amorphous Ga2O3, Ga atom (neighbours O at 1.82, 1.84, 1.86 and 1.86 Å; nearest metal Ga at 2.97 Å; 4.01 Å from the defect) at an O vacancy holding one H (charge 0; as H on metal; the missing O was bonded to 3 Ga; nearest metals Ga at 1.9 Å, Ga at 2.1 Å, Ga at 2.1 Å, Ga at 3.1 Å and Ga at 3.6 Å) by r2SCAN meta-GGA (remark: a learned potential made the glass; this form is never the stable one in HSE06) => s-orbital spin population in the atom's PAW sphere 0.009 electrons, p spin population ρp inside the atom's PAW sphere 0.007 electrons, d contribution to the atomic spin moment inside the PAW sphere 0.001 electrons
amorphous In-Ga-Zn oxide (In:Ga:Zn = 3:2:1), Zn atom (neighbours O at 1.87, 1.94, 2.05 and 2.14 Å; nearest metal Ga at 2.91 Å; 2.15 Å from the defect) at an O vacancy with one H 3.1 Å away (charge 0; as H on metal; the missing O was bonded to 2 In and 2 Ga; the metals nearest to the vacant site are Zn at 2.2 Å, In at 2.2 Å, In at 2.3 Å, In at 2.5 Å and Ga at 3.6 Å) by HSE06 on r²SCAN geometries (remark: a learned potential made the glass; it may ionize in a larger cell; this form is never the stable one in HSE06) => s-orbital spin population in the atom's PAW sphere 0.005 electrons, p spin population ρp inside the atom's PAW sphere 0.007 electrons, d contribution to the atomic spin moment inside the PAW sphere 0.010 electrons
amorphous In-Ga-Zn-O (In:Ga:Zn = 4:2:3), Zn atom (neighbours O at 1.94, 1.95, 1.98 and 2.35 Å; nearest metal Ga at 2.87 Å; 1.92 Å from the defect) at an O vacancy with one H 3.1 Å away (charge 0; as H on metal; the missing O was bonded to 1 In, 1 Ga and 2 Zn; the metals nearest to the vacant site are Zn at 1.9 Å, In at 2.2 Å, In at 2.4 Å, Ga at 2.7 Å and Ga at 3.4 Å) by r2SCAN meta-GGA (remark: a learned potential made the glass; it may ionize in a larger cell; this form is never the stable one in HSE06) => s-orbital spin population in the atom's PAW sphere 0.017 electrons, p spin population ρp inside the atom's PAW sphere 0.013 electrons, d contribution to the atomic spin moment inside the PAW sphere 0.006 electrons
amorphous In-Ga-Zn-O (In:Ga:Zn = 4:1:1), In atom (neighbours O at 2.04, 2.06, 2.11, 2.22 and 2.23 Å; nearest metal Ga at 3.09 Å; 3.73 Å from the defect) at an O vacancy with one H 2.9 Å away (charge 0; as H on metal; the missing O was bonded to 3 In and 1 Zn; the metals nearest to the vacant site are In at 2.1 Å, In at 2.2 Å, Zn at 2.3 Å, In at 2.3 Å and In at 3.6 Å) by r2SCAN meta-GGA (remark: a learned potential made the glass; it may ionize in a larger cell; this form is never the stable one in HSE06) => s-orbital spin population in the atom's PAW sphere 0.008 electrons, p spin population ρp inside the atom's PAW sphere 0.004 electrons, d contribution to the atomic spin moment inside the PAW sphere 0.001 electrons
low-density amorphous InGaZnO4 (4.75 g/cm³), In atom (neighbours O at 2.07, 2.12, 2.17, 2.20 and 2.22 Å; nearest metal Zn at 2.89 Å; 3.71 Å from the defect) at an O vacancy holding one H (charge 0; as H on metal; the missing O was bonded to 3 In; nearest metals In at 1.8 Å, In at 2.0 Å, In at 2.2 Å, Zn at 3.1 Å and Zn at 3.3 Å) by LAK on r²SCAN geometries (remark: a learned potential made the glass; it may ionize in a larger cell; this form is never the stable one in HSE06) => s-orbital spin population in the atom's PAW sphere 0.001 electrons, p spin population ρp inside the atom's PAW sphere 0.000 electrons, d contribution to the atomic spin moment inside the PAW sphere 0.000 electrons
amorphous In-Ga oxide (In:Ga = 1:2), O atom (neighbours Ga at 1.86 Å (which has 3 O), Ga at 1.86 Å (5 O), In at 2.17 Å (5 O); 2.96 Å from the defect) at an O vacancy with one H 2.5 Å away (charge 0; as H on metal; the missing O was bonded to 1 In and 3 Ga; the metals nearest to the vacant site are Ga at 1.8 Å, Ga at 2.0 Å, Ga at 2.3 Å, In at 2.6 Å and Ga at 3.2 Å) by LAK on r²SCAN geometries (remark: a learned potential made the glass; this form is never the stable one in HSE06) => s-orbital spin population in the atom's PAW sphere 0.005 electrons, p spin population ρp inside the atom's PAW sphere 0.036 electrons
amorphous In-Ga-Zn-O (In:Ga:Zn = 1:1:2), In atom (neighbours O at 2.04, 2.09, 2.12, 2.16 and 2.17 Å; nearest metal Zn at 3.00 Å; 3.94 Å from the defect) at an O vacancy holding one H (charge 0; as H on metal; the missing O was bonded to 3 In and 1 Zn; nearest metals Zn at 1.9 Å, In at 2.0 Å, In at 2.3 Å, In at 2.6 Å and Zn at 3.7 Å) by LAK on r²SCAN geometries (remark: a learned potential made the glass; it may ionize in a larger cell; this form is never the stable one in HSE06) => s-orbital spin population in the atom's PAW sphere 0.006 electrons, p spin population ρp inside the atom's PAW sphere 0.005 electrons, d contribution to the atomic spin moment inside the PAW sphere 0.001 electrons
amorphous In-Ga-Zn-O (In:Ga:Zn = 1:4:1), Ga atom (neighbours O at 1.84, 1.86, 1.87 and 1.89 Å; nearest metal Ga at 2.84 Å; 6.2 Å from the defect) at an O vacancy holding one H (charge 0; as H on metal; the missing O was bonded to 1 In, 1 Ga and 1 Zn; nearest metals Zn at 2.3 Å, Ga at 2.4 Å, In at 2.6 Å, Ga at 2.9 Å and Zn at 3.1 Å) by LAK on r²SCAN geometries (remark: a learned potential made the glass; this form is never the stable one in HSE06) => s-orbital spin population in the atom's PAW sphere 0.003 electrons, p spin population ρp inside the atom's PAW sphere 0.002 electrons, d contribution to the atomic spin moment inside the PAW sphere 0.001 electrons
amorphous gallium-zinc oxide (1:5 Ga:Zn), O atom (neighbours Ga at 1.82 Å (which has 4 O), Zn at 1.93 Å (3 O), Zn at 1.95 Å (4 O); 3.51 Å from the defect) at an O vacancy holding one H (charge 0; as H on metal; the missing O was bonded to 4 Zn; nearest metals Zn at 2.0 Å, Zn at 2.0 Å, Zn at 2.1 Å, Zn at 2.3 Å and Zn at 3.5 Å) by r2SCAN meta-GGA (remark: a learned potential made the glass; it may ionize in a larger cell; this form is never the stable one in HSE06) => s-orbital spin population in the atom's PAW sphere 0.007 electrons, p spin population ρp inside the atom's PAW sphere 0.048 electrons
amorphous gallium-zinc oxide (5:1 Ga:Zn), O atom (neighbours Ga at 1.81 Å (which has 4 O), Zn at 1.90 Å (4 O), Zn at 1.97 Å (5 O); 2.46 Å from the defect) at an O vacancy with two H 3.8 and 4.0 Å away (charge +1; as unbonded H and H on metal; the missing O was bonded to 3 Ga; the metals nearest to the vacant site are Ga at 1.7 Å, Ga at 2.1 Å, Ga at 2.5 Å, Ga at 3.0 Å and Ga at 3.4 Å) by r2SCAN meta-GGA (remark: a learned potential made the glass; this form is never the stable one in HSE06) => s-orbital spin population in the atom's PAW sphere 0.003 electrons, p spin population ρp inside the atom's PAW sphere 0.053 electrons
amorphous indium-gallium oxide (3:1 In:Ga), In atom (neighbours O at 2.12, 2.17, 2.18, 2.21, 2.22 and 2.32 Å; nearest metal In at 3.27 Å; 5.33 Å from the defect) at an O vacancy holding one H (charge 0; as H on metal; the missing O was bonded to 2 In and 1 Ga; nearest metals In at 2.0 Å, Ga at 2.2 Å, Ga at 2.9 Å, In at 3.3 Å and In at 3.6 Å) by r2SCAN meta-GGA (remark: a learned potential made the glass; it may ionize in a larger cell; this form is never the stable one in HSE06) => s-orbital spin population in the atom's PAW sphere 0.009 electrons, p spin population ρp inside the atom's PAW sphere 0.002 electrons, d contribution to the atomic spin moment inside the PAW sphere 0.001 electrons
amorphous In-Ga-Zn-O (In:Ga:Zn = 2:1:2), In atom (neighbours O at 2.05, 2.08, 2.18 and 2.24 Å; H at 2.23 Å; nearest metal In at 3.13 Å; 1.89 Å from the defect) at an O vacancy with one H 3.6 Å away (charge 0; as H on metal; the missing O was bonded to 1 In, 1 Ga and 1 Zn; the metals nearest to the vacant site are In at 1.9 Å, In at 2.0 Å, In at 2.1 Å, In at 3.3 Å and In at 3.8 Å) by r2SCAN meta-GGA (remark: a learned potential made the glass; this form is never the stable one in HSE06) => s-orbital spin population in the atom's PAW sphere 0.023 electrons, p spin population ρp inside the atom's PAW sphere 0.039 electrons, d contribution to the atomic spin moment inside the PAW sphere 0.019 electrons